tetragonal Mn4Fe2Pd2Co3Ni in I4mm
functional: r²SCAN
density of states within about 0.4 eV of the Fermi level: 0.434 states/eV per atom
spin polarisation near the Fermi level: -35.60 %
largest spin moment on one atom: 3.897 μB
energy of mixing from Mn2FePdNi2 and Mn2FePdCo2 in the P4mm structure: -24.92 meV/atom